Simulation summary

We ran HSE06 hybrid DFT on Mg on Si's site in 3C-SiC (F-43m) and found that its spectral width of the emission at T = 300 K (e⁻ capture, initial q = -1) is 0.44 eV.
We ran r²SCAN+rVV10 on one NH3 molecule in vitreous Si4O5N2 (saddle point at the diffusion bottleneck in one simulation cell, ring of 7 Si + 3 N + 4 O, center 2.03 Å from the nearest unperturbed host atom, closest contact d(H–O) = 1.94 Å) (remark: a learned potential made the glass; a lower path may be missing) and found that its overall charge on the molecule by Bader partitioning is 0.05 e, its longest molecular bond length is 1.008 Å, its maximum displacement magnitude among the glass matrix atoms is 0.44 Å and its strain energy of the glass network is 0.98 eV.
We ran HSE06 hybrid DFT on Y/V co-substituted ZrO2 (monoclinic, P21/c) with cation fractions of 3.12% and 3.12%, respectively (zero pressure, one Zr30YVO64 SQS) (remark: not checked against measurements) and found that its mean optical dielectric constant is 4.55.
We ran PBEsol ΔSCF on r²SCAN+rVV10 geometries on a surface Si atom (bonded to 3 Si, and to Cl of the adsorbate; level with the adsorbate-free surface's top heavy atom) beside the adsorbed product of the step Si-H* + MoCl5 → Si-Cl* + MoHCl4 on Si(100)-(2×1), with one H on each dimer atom (coverage 0.85 per nm²) (remark: the product may have lower forms) and found that its Si 2p3/2 core-electron binding energy (CEBE) from the adsorbate-free substrate's vacuum level on a scale anchored to one measured line is 104.88 eV and its Si 2p3/2 binding energy shift relative to the substrate peak is 0.89 eV.
When the vapor-phase elimination of atomic Br from MnBr(CO)3 to give Mn(CO)3 is calculated with ωB97M-V//ωB97X-D3(BJ) (remark: not checked against measurements), the bond cleavage energy at 0 K is 3.54 eV.
We ran r²SCAN+rVV10 on nitrogen atom replacing molybdenum in a free-standing MoSi2N4 monolayer and found that its stable charge state at midgap Fermi level is 0.00 e.
We ran LC-ωPBE-D3(BJ)/SMD//B3LYP-D4 on GaCl2(H2O)–NH2 + H3O⁺(aq) (Ga–N acid hydrolysis, GaN cluster model) (extra explicit H2O: 3, etchant: 1 mol/L, reaction type: hydrolysis) (remark: this method missed its lab check; the change with temperature is unreliable; the metal has fewer neighbors than in many solids, so may react far more easily than its film; the metal may hold too few waters; ωB97M-V's barriers on metals are below measured ones) and found that its log10(k_Eyring/s⁻¹) per bond at 80 °C with 1 mol/L etchant is 1.8 and its log10(k_Eyring/s⁻¹) per bond at 160 °C with 1 mol/L etchant is 2.2.
We ran r²SCAN+rVV10//rev-vdW-DF2 on CH3CH2C on the (10-15) surface of ruthenium (remark: the same calculation in rev-vdW-DF2 missed its lab check) and found that its E_form using CH4 gas and H2 gas as references is 1.56 eV.
We ran r²SCAN on HSE06 geometries on F in an interstitial position adjacent to H in an interstitial position in cubic In2O3 (charge +1, spin 1/2, about C1 symmetry, nucleus: O with 4 In at 2.22 to 2.27 Å and 1 O at 2.45 Å, with the most spin) (remark: the defect's images may have set the spin's place; in a test radical the isotropic part was over 25% off the all-electron value) and found that its isotropic hyperfine interaction with the oxygen-17 nucleus is -48.1 MHz and its electron–nuclear dipolar coupling constant T for ¹⁷O (A∥ = A_iso + 2T) is -60.1 MHz.
We ran scalar-relativistic r²SCAN on an isolated pair of neutral Ar and Rb atoms (lowest electronic state found, spin-unrestricted) and found that its ⟨S²⟩ at 3 Å is 0.75, its ⟨S²⟩ at 3.25 Å is 0.75 and its ⟨S²⟩ at 3.5 Å is 0.75.
We ran rev-vdW-DF2 on r²SCAN+rVV10 geometries on 1T-SnS2 monolayer, free-standing, with adjacent upper-face and lower-face S vacancies at minimum separation and one Zn atom (remark: not checked against measurements) and found that its through-sheet diffusion barrier from where the atom lands is 0.69 eV.
We ran PBEsol on rescaled r²SCAN geometries (VASP) on substitutional As on the In site at the (111) intrinsic stacking fault in cubic InAs (F-43m) (q = 0, with respect to the same defect in the bulk) (remark: not checked against measurements) and found that its E_site at d = 0.4 Å from the fault center (cation-face side, hexagonal layer) is -0.055 eV and its E_site (hexagonal stacking, 3.1 Å from the fault midplane toward the anion face) is -0.007 eV.